First-principles data

## fcc Rh(111)/N-terminated NaCl-type TaN(111) (7 atomic layers)/fcc Rh(111) stack, bottom-up layer order, 4:3:4 surface meshes in the common cell, largest strain 0.1%, in-plane misorientation of close-packed rows 30° between layers 1 and 2 and 30° between layers 2 and 3, crystal axes of the two leads aligned
RPBE results
remark: the same calculation in r2SCAN missed its lab check; an idealized interface; a layer is distorted or partly rebuilt; counted to the lower form of the bare face
Wad of the Rh(bottom)/TaN interface: 1.36 J m-2
work of adhesion Wad of the interface between TaN and the top Rh layer: 1.36 J m-2